Calculated properties

| crystal | space group | system | functional | remark | result | measured |
|---|---|---|---|---|---|---|
| 8H-ZnS | - | - | HISS | - | theoretical widest DOS gap near the Fermi level E_F 3.948 eV; theoretical HOMO-LUMO energy gap ΔE_HL 3.948 eV | band gap 3.83 eV (8H) |
| orthorhombic WMoRuNi | Pmm2, No. 25 | - | hybrid DFT (HSE06) | - | density of states within about 0.4 eV of the Fermi energy 0.695 states/eV per atom | - |
| MgZn2WN4 | I-42m | Au substituting for Mg, 1 in 5 | PBEsol+SOC | - | total spin moment m_s of the cell 0.972 μ_B; highest spin magnetic moment among all atomic sites 0.301 μ_B; maximum absolute local orbital moment 0.229 μ_B | - |
| orthorhombic Tl₂Cu₂SnSe₄ | Fmm2, No. 42 | Sn_{Se}⁰ center (site 1 of 2), 36-atom supercell, referenced to the pure elements | DFT (r2SCAN) | - | formation energy 1.94 eV | - |
| triclinic Sc₈Hf₂Zr | P1̄, No. 2 | Ta_{Sc} center (next to 2 Hf, 9 Sc and 1 Zr), 1/24 substitution | DFT (PBEsol) | - | density of states within about 0.4 eV of the Fermi energy 1.472 states/eV per atom | - |
| NpFe2Ge2 | I4/mmm | - | DFT (PBEsol) | doubtful | magnetic moment 0.54 μB per atom | - |
| Y2ScIrGa3Sn2 | Amm2 | - | DFT (PBEsol) | - | E_form -0.74 eV per atom | - |
| triclinic NiTeO₂ | P1, No. 1 | Au_{Ni} center (4-fold site), 1/8 substitution | DFT (PBEsol) | - | average nearest-neighbor distance at the 4-coordinate dopant site 2.698 Å; ΔV/V (per-atom volumes) 10.83 % | - |
| (112̄0)-oriented trigonal PbRuTeO₆ surface | P312, No. 149 | 5.3 Å thick layer | DFT (PBEsol) | - | magnetic moment 0.00 μB per atom | - |
| tetragonal Ba₂Sc₂Sb₂P | I4/mmm, No. 139 | Sc_{Sb}⁰ center, periodic cell with 35 atoms | r²SCAN+SOC | - | density of states within about 0.4 eV of the Fermi energy 0.848 states/eV per atom | - |
| (100)-oriented monoclinic TaW₂ surface | C2/m, No. 12 | 9.6 Å thick layer | DFT (r2SCAN) | - | surface formation energy 3.96 J/m² | - |
| tetragonal TiTe₄ | P4/mcc, No. 124 | - | DFT (PBEsol) | - | lowest ω_opt(Γ) (< 0 if imaginary) 66.40 cm⁻¹ | - |
| (001)-oriented cubic PtSbAs surface | P2₁3, No. 198 | 12.4 Å thick layer | PET-MAD-S 1.6 (machine-learned potential) | - | surface formation energy 1.02 J/m² | - |
| tetragonal CeCuOTe | P4/nmm, No. 129 | - | HSEsol | - | magnetic moment 0.25 μB per atom | - |
| tetragonal Zr₂Nb₂Pd | I4/mmm, No. 139 | Zr_{Pd}⁰ center, 25-atom supercell, referenced to the pure elements | hybrid DFT (HSE06) | doubtful: it includes the strain energy of another functional's geometry | formation energy 3.01 eV | - |
| monoclinic HfTi₂GeO₈ | Pm, No. 6 | Hᵢ⁰ center, 24-atom supercell, referenced to the pure elements | rSCAN | doubtful: it includes the strain energy of another functional's geometry | formation energy 0.94 eV | - |
| KGdPdO3 | C2/m | neutral Gd vacancy, 36-atom cell | DFT (PBEsol) | doubtful | highest spin magnetic moment among all atomic sites 6.845 μ_B | - |
| VPd5 | Cmmm | (100) surface, 3.8 Å film | optPBE-vdW | doubtful: it includes the strain energy of another functional's geometry | surface formation energy 1.65 J/m² | - |
| (010)-oriented orthorhombic ordered BaSe₀.₅Te₀.₅ surface | Pmmn, No. 59 | 10.2 Å thick layer | DFT (r2SCAN) | - | theoretical energy band gap 2.08 eV | - |
| orthorhombic RbKAuBi | Ama2, No. 40 | Sn_{Bi} center, 1/8 substitution | DFT (r2SCAN) | - | ΔE_sub 0.85 eV | - |
| Cu4As | I4/m | (100) surface, 8.7 Å film | BEEF-vdW | - | density of states within about 0.2 eV of the Fermi energy 0.347 states/eV per atom | - |
| cubic V₄Co₃Os | Im3̄m, No. 229 | - | DFT (r2SCAN) | - | bulk modulus K 232 GPa | - |
| PdAl6Ge2 | P31m | neutral Ge vacancy, 27-atom cell, from the pure elements | hybrid DFT (HSE06) | doubtful: it includes the strain energy of another functional's geometry | formation energy 0.55 eV | - |
| cubic V₆IrNi | Pm3̄, No. 200 | Mn_{Ir} center, 1/4 substitution | OFR2 | doubtful: it includes the strain energy of another functional's geometry | ΔE_sub 1.27 eV | - |
| CaPdAg | Imma | - | PET-OMat-S (machine-learned potential) | - | shear modulus (VRH average) 28.34 GPa; VRH Young's modulus 75.45 GPa; ν (Hill average) 0.331; isotropic aggregate V_P 4.068 km s⁻¹; polycrystalline shear wave velocity 2.045 km s⁻¹; Debye temperature from elastic constants 248.4 K | - |
| BaPd2PSb | Fmmm | S substituting for P, 1 in 6 | PET-OMat-S (machine-learned potential) | - | ΔE_sub -0.18 eV | - |
| tetragonal Ba₂Fe₂OS₂F₂ | I4/mmm, No. 139 | V_{S}⁰ center, periodic cell with 36 atoms | hybrid DFT (HSE06) | doubtful: the run may have ended in a false, metastable or unconverged electronic or spin state | density of states within about 0.4 eV of the Fermi energy 0.064 states/eV per atom; spin polarisation near the Fermi level -100 % | - |
| monoclinic Ca₆La₃Al₂GaN₃ | C2/m, No. 12 | - | DFT (PBEsol) | - | theoretical energy band gap 0.00 eV | - |
| (010)-oriented orthorhombic SrMgZn₂F₈ surface | Cmmm, No. 65 | 7.0 Å thick layer | hybrid DFT (HSE06) | - | theoretical energy band gap 6.95 eV | - |
| (110)-oriented tetragonal La₅As₄Bi surface | I4/mmm, No. 139 | 6.2 Å thick layer | DFT (PBEsol) | - | density of states within about 0.2 eV of the Fermi energy 0.091 states/eV per atom | - |
| tetragonal spinel ZnV₂O₄ | - | Pb_{Zn} center, 1/4 substitution | hybrid DFT (HSE06) | not the ground state | density of states within about 0.4 eV of the Fermi energy 0.001 states/eV per atom; total spin moment m_s of the cell 16 μ_B; highest spin magnetic moment among all atomic sites 1.667 μ_B | - |
| 4Hb-TaSe₂ | P6₃/mmc, No. 194 | Pd_{Ta} center (site 2 of 2), 1/12 substitution | r²SCAN+D3(BJ) | - | ΔE_sub 2.76 eV | - |